Computed values

Within HSE06 with spin-orbit coupling, Li3MgBiSe in R3m, no. 160 (donors: 10, acceptors: 10, bias: 0.3) is found to have a calculated excess of its least direct gap over that gap of 0.09 eV and a density-of-states mass of the n side's electrons of 0.80 mₑ.
Within HSE06 with spin-orbit coupling, Ag4MgBeSi2Se8 in P-4, no. 81 (donors: 10, acceptors: 10, bias: 0.3) is found to have a calculated excess of its least direct gap over that gap of 0.03 eV and a density-of-states mass of the n side's electrons of 0.21 mₑ.
ZnGa4As4S in Imm2, no. 44 (donors: 5, acceptors: 5, bias: 0.3) was studied in HSE06 with spin-orbit coupling, where its calculated excess of its least direct gap over that gap equals 0.00 eV and its density-of-states mass of the n side's electrons equals 0.12 mₑ.
Within HSE06 with spin-orbit coupling, ordered BeIn0.5Ga1.5SnAs4 in P-4, no. 81 (donors: 5, acceptors: 5, bias: 0.3) is found to have a calculated excess of its least direct gap over that gap of 0.00 eV and a density-of-states mass of the n side's electrons of 0.32 mₑ.
ZnInGaAsPS in Cm, no. 8 (donors: 5, acceptors: 5, bias: 0.3) was studied in HSE06 with spin-orbit coupling, where its calculated excess of its least direct gap over that gap equals 0.00 eV and its density-of-states mass of the n side's electrons equals 0.15 mₑ.